1. an SnS-type monolayer of SnSe, at -2% strain along the zigzag axis with the other axis held, relaxed from a polar start: r²SCAN+rVV10 (remark: not checked against measurements) armchair-direction 2D stress (positive in tension) -0.42 N/m, 2D stress in the zigzag direction (tensile positive) -0.86 N/m
2. TiI4 adsorbed on bare Si(100), with buckled dimers (p(2×2)), coverage 0.85 per nm², intact: RPBE-D3//r²SCAN+rVV10 (remark: the same calculation in r2SCAN+rVV10 missed its lab check; at best metastable, as a reacted form is lower in r2SCAN+rVV10) adsorption energy (negative if bound) -2.29 eV
3. pseudomorphic W overlayer on Al(110): PBEsol (remark: the same calculation in r2SCAN+rVV10 missed its lab check on wetting) differential formation energy per atom of monolayer 1, unstrained bulk metal reference (wetting if negative) 1.90 eV, film growth energy per atom for monolayer 2, referenced to the relaxed bulk metal 0.17 eV, film growth energy per atom for monolayer 3, referenced to the relaxed bulk metal 0.34 eV, difference in surface energy between the 1 ML-covered and clean substrate, film atoms referenced to the bulk metal 2.67 J/m^2, adsorption energy per atom of the first monolayer, free-atom reference (positive = exothermic) 7.24 eV, first-monolayer subsurface energy relative to the surface overlayer, per atom (negative if burial is favoured) -1.72 eV
4. one extra Mo atom in phosphosilicate glass whose P:Si atomic ratio is 1:8, q = +1, mean over supercells: DD-PBE0 on r²SCAN geometries (remark: not checked against measurements; the glass is a bond-switching model; an electronic state is unsure; a lower path may be missing) ΔE‡ for 10 Å migration from the lowest-energy site 1.92 eV
5. gas-phase decomposition of the (CF3CO)2O⁻ anion to CF3CO⁻ and neutral CF3CO2, parent molecule: trifluoroacetic anhydride: ωB97M-V//ωB97X-D3(BJ) (remark: not checked against measurements) dissociation energy at 0 K 3.55 eV
6. C in Fd-3m, Mg on C's site, charge 0, spin 1, about C3v symmetry, nucleus: C with 3 C at 1.48 to 1.49 Å and 1 Mg at 1.86 Å, with the most spin, mean of 3 alike: DD-PBE0 on HSE06 geometries A_iso(¹³C) 27.1 MHz, anisotropic ¹³C HFC A_aniso (A∥ = A_iso + 2A_aniso) 25.2 MHz, spin density integrated over the atom's Voronoi cell 0.404 electrons
7. the aqueous oxidation of the Si-As bond of SiH2(OH)-AsH2 (a cluster model of arsenic-doped silicon) by HO2⁻, 3 further explicit waters, etchant at 1 mol/L, multistep oxidation: ωB97M-V/C-PCM//B3LYP-D4 (remark: this method missed its lab check; the change with temperature is unreliable) common logarithm of the transition-state theory (TST) rate per bond per second in 1 molar etchant at 80 °C 7.8
8. Al2O3/As-terminated In0.5Ga0.5As(001), As atom (bonded to 1 Ga at 2.46 Å, 1 Al at 2.51 Å and 1 In at 2.69 Å; 0.0 Å from the defect's centre; 0.8 Å into the In0.5Ga0.5As from the interface) at an As dangling bond (backed by one Al, one Ga and one In) (charge -1; 0.8 Å into the In0.5Ga0.5As from the interface) in a stack: PBEsol ΔSCF on HSE06 geometries (remark: atoms' shifts narrowly missed their lab check; one small model of the interface; the alloy is an ordered stand-in) ΔEB(As 3d) with respect to the mean EB inside the In0.5Ga0.5As without the defect -0.55 eV, As 3d binding energy shift due to initial-state effects, relative to the line averaged over the In0.5Ga0.5As interior before the defect is introduced -0.58 eV, screening contribution to the As 3d core-level shift, referenced to the average inside the In0.5Ga0.5As without the defect 0.03 eV